Simulation summary

Q: What does MACE-MPA-0 (machine-learned potential) give for ZnSnCl6 (space group P312)?
A: The volume is 23.9 Å³ per atom.